Computed values

- Ta2C(01-11) [P-3m1]/GeTe(100) [Fm-3m] interface: r2SCAN+rVV10 with HSE06 band edges (remark: this method failed a lab check: a barrier's change between two metals on one substrate) Schottky barrier height for electrons 0.28 eV, Schottky barrier height for holes 0.00 eV
- Ga2AsSb(001) with a CrB overlayer: r2SCAN with HSE06 band edges (remark: this method failed its lab check) Schottky barrier height for electrons 0.28 eV, Schottky barrier height for holes 0.13 eV
- Co(0001)/ML MoSi2N4: r2SCAN+rVV10 with HSE06 band edges (remark: this method failed a lab check: a barrier's change between two contacts, against spectra) Schottky barrier height for electrons 0.381 eV, Schottky barrier height for holes 1.996 eV
- PdSb2 on 3C-SiC(001): r2SCAN with HSE06 band edges (remark: this method failed its lab check) Schottky barrier height for electrons 0.59 eV, Schottky barrier height for holes 1.63 eV
- Fm-3m VH2(111) on R3m InSe(0001): r2SCAN+rVV10 with HSE06 band edges (remark: this method failed a lab check: a barrier's change between two metals on one substrate) Schottky barrier height for electrons -0.32 eV, Schottky barrier height for holes 1.44 eV
- CdS(10-10) with a La4Sb3 overlayer: r2SCAN with HSE06 band edges (remark: this method failed its lab check) Schottky barrier height for electrons -0.23 eV, Schottky barrier height for holes 2.40 eV
- InTe(110) [Fm-3m]/DyNiSb(110) [F-43m] interface: r2SCAN+rVV10 with HSE06 band edges (remark: this method failed a lab check: a barrier's change between two metals on one substrate; 4f levels left out) Schottky barrier height for electrons 0.07 eV, Schottky barrier height for holes 0.36 eV
- Si(111) with a MoSi2 overlayer, with Ba segregated at the interface: r2SCAN with HSE06 band edges (remark: this method failed its lab check) Schottky barrier height for electrons 0.36 eV, Schottky barrier height for holes 0.76 eV
- MoN(10-10) [P63mc]/Ba2ZnO3(001) [C2/c] interface: r2SCAN+rVV10 with HSE06 band edges (remark: this method failed a lab check: a barrier's change between two metals on one substrate) Schottky barrier height for electrons 1.25 eV, Schottky barrier height for holes 3.22 eV
- Cd(0001) on Na2O(111) (antifluorite structure): r2SCAN+rVV10 with HSE06 band edges Schottky barrier height for electrons 1.77 eV
- S in place of Si at the interface of C49-TiSi2(131) on Si(111), 1.3×10¹⁴ per cm²: HSE06 hybrid DFT (remark: a lone dopant may differ; an idealized interface; the same calculation in r2SCAN failed its lab check) barrier height for electrons (Φ_B,n) 0.96 eV, p-type Schottky barrier height 0.19 eV
- PdCoO2(0001) [R-3m]/TiO2(101) [I41/amd] interface: r2SCAN+rVV10 with HSE06 band edges (remark: this method failed a lab check: a barrier's change between two metals on one substrate) Schottky barrier height for electrons 0.20 eV, Schottky barrier height for holes 3.39 eV
- NiSb2(110) [Pnnm]/As2O5(101) [P212121] interface: r2SCAN+rVV10 with HSE06 band edges (remark: this method failed a lab check: a barrier's change between two metals on one substrate) Schottky barrier height for electrons 0.44 eV, Schottky barrier height for holes 3.35 eV
- 4H-SiC(0001) with a Ga overlayer: r2SCAN with HSE06 band edges (remark: this method failed its lab check) Schottky barrier height for electrons 1.28 eV, Schottky barrier height for holes 1.86 eV
- HfNi2Si2 on GaN(0001): r2SCAN with HSE06 band edges (remark: this method failed its lab check) Schottky barrier height for electrons 0.25 eV, Schottky barrier height for holes 2.90 eV
- rhombohedral perovskite-type LaAlO3(10−14)/Ta(110) interface: r2SCAN+rVV10 with HSE06 band edges Schottky barrier height for electrons 1.04 eV
- Nb on CdTe(001): r2SCAN with HSE06 band edges (remark: this method failed a lab check: a barrier's change between two contacts on one III–V crystal; this method failed a lab check: a barrier's change between two nitrides or other such compounds on Si or Ge) Schottky barrier height for electrons 0.45 eV, Schottky barrier height for holes 0.79 eV
- 4H-SiC(000-1) with a ScNi2 overlayer: r2SCAN with HSE06 band edges (remark: this method failed its lab check) Schottky barrier height for electrons 1.18 eV, Schottky barrier height for holes 1.96 eV
- 6H-SiC(000-1) with a MgRh overlayer: r2SCAN with HSE06 band edges (remark: this method failed its lab check) Schottky barrier height for electrons 1.78 eV, Schottky barrier height for holes 1.13 eV
- Pm-3m ScAl3(111) on P63/mmc BN(0001): r2SCAN+rVV10 with HSE06 band edges (remark: this method failed a lab check: a barrier's change between two metals on one substrate) Schottky barrier height for electrons 2.82 eV, Schottky barrier height for holes 2.70 eV
- S substituting for Si at the TiSi(111)/Si(001) interface, 1.12×10¹⁴ per cm²: r2SCAN meta-GGA (remark: a lone dopant may differ; an idealized interface; this method failed its lab check) barrier height for electrons (Φ_B,n) 0.35 eV, p-type Schottky barrier height 0.43 eV
- V2GaC(10-10) [P63/mmc]/ScNiSb(110) [F-43m] interface: r2SCAN+rVV10 with HSE06 band edges (remark: this method failed a lab check: a barrier's change between two metals on one substrate) Schottky barrier height for electrons 0.26 eV, Schottky barrier height for holes 0.10 eV
- Co2FeAl(100) [Fm-3m]/OsP2(101) [Pnnm] interface: r2SCAN+rVV10 with HSE06 band edges (remark: this method failed a lab check: a barrier's change between two metals on one substrate) Schottky barrier height for electrons 0.60 eV, Schottky barrier height for holes 0.78 eV
- WSi2(110)/ML WSSe (S side down): r2SCAN+rVV10 with HSE06 band edges (remark: this method failed a lab check: a barrier's change between two contacts, against spectra) Schottky barrier height for electrons 0.436 eV, Schottky barrier height for holes 1.494 eV